First-principles data

Calculations on HCOOH(ads) → COOH(ads) + H(ads) on acetylacetonate-covered Mo(321) (1.8 ligands/nm²) (1.67 nm² cell, acac: acetylacetonate) with r2SCAN+rVV10//rev-vdW-DF2 (remark: the same calculation in rev-vdW-DF2 missed its lab check on clean surfaces' barriers; the layer has a lower arrangement that the search missed) yield an Ea from the adsorbed reactant of 0.23 eV and an Ea,rev (from separately adsorbed products) of 1.18 eV.
With rev-vdW-DF2, we obtain for the cleavage of adsorbed BN(C(CH3)(NCH3))(CH3) into surface-bound N,N'-dimethylacetamidinate and B* on the (0001) face of cobalt (Me-amd: N,N'-dimethylacetamidinate) (remark: this method missed its lab check) an Ea from the adsorbed reactant of 1.52 eV.
Calculations on SiH2N(CH3)2* dissociation into N(CH3)2* and SiH2* on the Si/Ti-terminated Ti5Si3(0001) surface with RPBE//rev-vdW-DF2 (remark: the program warned about an electronic state) yield an Ea from the adsorbed reactant of 1.19 eV.
With optB88-vdW//rev-vdW-DF2, we obtain for C2H4(ads) → 2 CH2(ads) on NiAl(100) with Al termination (remark: the same calculation in rev-vdW-DF2 missed its lab check) an Ea from the adsorbed reactant of 1.59 eV and an apparent activation barrier, referenced to the gas-phase reactant of -0.26 eV.
With optB88-vdW//rev-vdW-DF2, we obtain for the reaction RhCl(PF3)2* → Rh(PF3)2* + Cl* on Rh(211) precovered with 7.9 CH3 per nm² (1.78 nm² cell) (remark: the same calculation in rev-vdW-DF2 missed its lab check on clean surfaces' barriers; the layer rearranges into a higher form than its reference, and a lower one may exist; a pose with a barely broken bond is lower; an adsorbed state may be short-lived; the barrier may be too high, as the path starts above the reactants' lowest state; the saddle has no imaginary mode on a rigid slab; the search may have missed a lower arrangement of the layer) an Ea from the adsorbed reactant of 0.55 eV.
With optB88-vdW//rev-vdW-DF2, we obtain for the reaction Mo(HN(CH3)2)(N(CH3)2)3(NH2)* → Mo(N(CH3)2)3(NH2)* + HN(CH3)2* on Mo/N-terminated β-Mo2N(001) (remark: the same calculation in rev-vdW-DF2 missed its lab check; the barrier may be too low, as DFT didn't follow the whole path) an Ea from the adsorbed reactant of 0.70 eV.
With rev-vdW-DF2, we obtain for the reaction Ti(cyclo[CCHCHCHCH])(N(CH3)2)3* → Ti(N(CH3)2)3* + cyclo[CCHCHCHCH]* on Si/Ti-terminated C54-TiSi2(131) (axes a < b < c) (remark: this method missed its lab check; an adsorbate's ring lies on the surface, and has nearly left its metal; the barrier may be too low, as DFT didn't follow the whole path) an Ea from the adsorbed reactant of 0.56 eV.
With optB88-vdW//rev-vdW-DF2, we obtain for the dissociation of adsorbed SiF4 into adsorbed SiF3 and adsorbed F on the Si-terminated (021) surface of ZrSi2 (c < a < b setting) (remark: the same calculation in rev-vdW-DF2 missed its lab check; DFT didn't follow the whole path) an Ea from the adsorbed reactant of 0.26 eV and an apparent activation barrier, referenced to the gas-phase reactant of -0.02 eV.